Computed values

bare TiN(100), MoF6 adsorbed on a full inhibitor layer of acetylacetone (enol) (bound by Hacac → C5H7O2* + ½ H2; 3.4 per nm²), less one molecule per cell,, 1.78 nm² cell, gas at 10 Pa by transition-state theory on optB88-vdW//r2SCAN+rVV10 (remark: not checked against measurements; with estimated vibrations) -> log10 of the equilibrium fractional coverage by the intact molecule at 400 °C, ignoring reactions 0.0
amorphous SiO2 with 4.1 OH per nm², C atom (in a molecule with no bond to the surface; bonded to H, 2 C and Ru; C-C 1.42 Å, C-Ru 2.22 Å; one of 6 alike) of intact adsorbed (benzene)(1,3-cyclohexadiene)ruthenium, coverage 0.69 per nm² by HSE06 ΔSCF on r2SCAN+rVV10 geometries (remark: not checked against measurements; one small patch, and a learned potential made the glass; the surface is metastable, as it has a lower form) -> core-level C 1s binding-energy shift (relative to C bonded to H, 2 C and Ru in gaseous Ru(C6H6)(chd), 1.42, 1.42 and 2.21 Å from its heavy neighbours) -0.10 eV